DFT results

Crystal	Symmetry	Method	Result
hexagonal Hg3AsS4Br	#186	HSE06	E_f -0.3 eV per atom
fcc Ir	Fm-3m	HSE06	magnetic moment per atom 0.0 μ_B/atom